Calculated properties

* trigonal Mo$_{3}$AlCN (No. 164): SCAN+rVV10 N(E) within ~0.4 eV of E$_{F}$ 0.733 states/eV per atom
* tetragonal BaNi$_{2}$Pb$_{2}$O$_{7}$ (No. 139): AM05 (remark: not the ground state) N(E) within ~0.4 eV of E$_{F}$ 0.467 states/eV per atom, degree of spin polarisation around E$_{F}$ -13.89 %, largest atomic spin magnetic moment 1.304 μB